Calculated properties

Au [Fm-3m, no. 225], isolated [100] nanowire with a diameter of 1.07 nm, made, 21 atoms per repeat, 300 K, current along the wire; PBEsol on rescaled r2SCAN geometries (remark: not checked against measurements); ballistic conductance 11.0 G₀; ballistic conductance per cross-sectional area 0.975 ×10¹⁵ S/m²; ratio to the bulk's ballistic conductance per area 1.10; ratio to the bulk's conductivity (at the same constant relaxation time) 0.918
bond scission of adsorbed Nb(CH3)2 that gives Nb(CH3)* and CH3* on the Si-terminated (10-12) surface of NbSi2; harmonic transition-state theory on RPBE//rev-vdW-DF2; log10 of the backward rate constant in s⁻¹ (300 °C, per site at unit coverages) 6.2
hydroxylated m-HfO2(-111) surface with terminal OH, bridging OH and H2O coverages of 2.3, 2.3 and 2.3 nm⁻², surface O atom (bonded to H and 3 Hf; donating an H bond to O; 1.5 Å below the adsorbate-free surface's top heavy atom) beside reacted acetic acid (split into C2H3O2 (on Hf) and H (on O)), coverage 0.76 per nm²; r2SCAN ΔSCF on r2SCAN+rVV10 geometries (remark: its lab check passed, but had no case like this; other products may be lower); core-level O 1s binding energy (from the vacuum level of the adsorbate-free surface, calibrated to one measured line) 536.27 eV; core-level O 1s binding-energy shift (relative to the substrate's own line) 1.54 eV; initial-state part of the O 1s shift (relative to the substrate's own line) 0.83 eV; final-state (screening) part of the O 1s shift (relative to the substrate's own line) 0.71 eV
Al(iPr)3 adsorbed on bare Cu(111), coverage 0.67 per nm², intact; r2SCAN+rVV10; work function change on adsorption -0.57 eV
gas-phase reaction CoCl2(NH3) → CoCl2 + NH3; a collision-limit estimate on r2SCAN-D4//PBE0-D3(BJ) (remark: not checked against measurements); log10 of an upper bound on the high-pressure rate constant in s⁻¹ (200 °C) 4.3; log10 of an upper bound on the high-pressure rate constant in s⁻¹ (300 °C) 6.3; log10 of an upper bound on the high-pressure rate constant in s⁻¹ (400 °C) 7.7
clean Co(0001), reaction Hf(NMe2)4 → C8H23HfN4* + H* (by C-H scission; Hf(NMe2)4 = tetrakis(dimethylamido)hafnium) at a full inhibitor layer of acetic acid (bound by AcOH → C2H3O2* + ½ H2; 6.8 per nm²), 1.47 nm² cell, gas at 10 Pa; transition-state theory on rev-vdW-DF2//r2SCAN+rVV10 (remark: not checked against measurements; a product has no bond to the surface, and might desorb; assumes that the H is carried off; the inhibitors move aside, over an unknown barrier; with estimated vibrations); log10 of the net rate per site in s⁻¹, ignoring competing reactions (150 °C) -22.9; log10 of the net rate per site in s⁻¹, ignoring competing reactions (250 °C) -19.6; log10 of the net rate per site in s⁻¹, ignoring competing reactions (350 °C) -17.3
4H-SiC, Ir_Si, on the hexagonal site of Si, net spin 2 μB at charge -1 and 3 μB at charge -2; hybrid DFT (HSE06) (remark: such values missed their lab check); emission width at 0 K (hole capture at charge -2) 0.34 eV
clean Si0.5Ge0.5(001)-(2×1) strained to Si (−2.0%), reaction Si2H6(g) → Si2H5* + H* (dissociative adsorption) at the two atoms of one dimer (bare Si and bare Si), 2.36 nm² cell; r2SCAN+rVV10 (remark: one random arrangement of the alloy); zero-point correction to the activation barrier (from the adsorbed state) -0.03 eV; zero-point correction to the transition-state energy (relative to the separated reactants) 0.00 eV; zero-point correction to the adsorption energy before reaction 0.03 eV; zero-point correction to the reaction energy (from the separated reactants to the product) 0.04 eV
layer-ordered wurtzite AlN with dopants filling adjoining basal planes in succession (Mg on 25% and Zr on 25% of all cation sites), stress-free, Al24Mg12Zr12N48 cell; r2SCAN+rVV10; longitudinal sound speed along c at open circuit 8.20 km/s
methylated amorphous SiO2 (a model of SiOCH), with 2.8 Si-CH3 and 1.4 OH per nm², carrying the product of O-H* + RuCp2 → O-Ru(C5H5)* + CpH, reaction Ru(C5H5)* + H2 → RuH(C5H5)* + H* (with that H on an atom that held the fragment), 1.45 nm² cell, gas at 10 Pa; transition-state theory on rev-vdW-DF2//r2SCAN+rVV10 (remark: not checked against measurements; one patch of a glass that a learned potential made; the slab may have a lower form); log10 of the rate constant of the reaction from the adsorbed state in s⁻¹ (250 °C) 4.4
an isolated pair of neutral Y and Xe atoms, lowest electronic state found, the interaction energy over the bare nuclei's repulsion; scalar-relativistic r2SCAN (remark: not checked against measurements); screening function (1.4 Å apart) 0.00314; screening function (1.5 Å apart) 0.00241; screening function (1.6 Å apart) 0.00185; screening function (1.8 Å apart) 0.00107; screening function (2 Å apart) 0.000613; screening function (2.2 Å apart) 0.000346
amorphous In-Ga-Zn-O (In:Ga:Zn = 2:1:3), metal atom (of those within 4 Å) whose 1s level changes most at an O vacancy (charge +2); LAK on r2SCAN geometries (remark: such values missed their lab check, which had only other elements; a learned potential made the glass); size of the quadrupole coupling C_Q of ¹¹⁵In (mean over 4 sites where that is In) 384 MHz; size of the quadrupole coupling C_Q of ¹¹⁵In (lowest of 4 sites where that is In) 336 MHz; size of the quadrupole coupling C_Q of ¹¹⁵In (highest of 4 sites where that is In) 432 MHz; scatter (1σ) of the size of the quadrupole coupling C_Q of ¹¹⁵In (over 4 sites where that is In) 39 MHz
amorphous In-Ga-Zn-O (In:Ga:Zn = 5:1:6), Zn atom (bonded to 4 O at 1.91 to 2.05 Å), defect-free, quenched sample 3; HSE06 on r2SCAN geometries (remark: such values missed their lab check; a learned potential made the glass); quadrupole coupling C_Q of ⁶⁷Zn -20.6 MHz
cubic Y2O3 [Ia-3, no. 206], Zn_i, with the pure elements as reservoirs; hybrid DFT (HSE06) (remark: a lower state may be missing; not checked against measurements); formation energy with Fermi level in mid gap 1.77 eV; most stable charge with Fermi level in mid gap 2 e; formation energy with Fermi level at valence band top (charge +2) -3.89 eV; formation energy with Fermi level at valence band top (charge 0) 4.79 eV; formation energy with Fermi level at valence band top (charge -1) 9.72 eV
non-crystalline In-Ga oxide of metal composition In:Ga = 2:1, In atom (bonded to 6 O; to 5 O without the defect; 3.72 Å from the defect) at an O vacancy holding one H (charge +1; as H on metal; the missing O was bonded to 1 In and 2 Ga; nearest metals Ga at 2.1 Å, Ga at 2.5 Å, In at 3.1 Å, Ga at 3.2 Å and Ga at 3.6 Å); DFT (r2SCAN) (remark: such values missed their lab check, which had only other elements; a learned potential made the glass); quadrupole coupling C_Q of ¹¹⁵In -190 MHz; field-gradient asymmetry η 0.44
amorphous InGaZnO4 capped with amorphous Al2O3, O atom (bonded to 1 Ga at 1.88 Å, 1 Zn at 1.91 Å, 1 Cu at 2.09 Å and 1 In at 2.27 Å; bonded to the added Cu; 3.4 Å into the amorphous InGaZnO4 from the interface) at Cu on Ga's site with added H (charge 0; spin moment 1 μB; 1.6 Å into the amorphous InGaZnO4 from the interface) in a stack; hybrid DFT (HSE06) (remark: one small model of the interface); intrinsic-atomic-orbital (IAO) charge of O (ground state) -1.01 e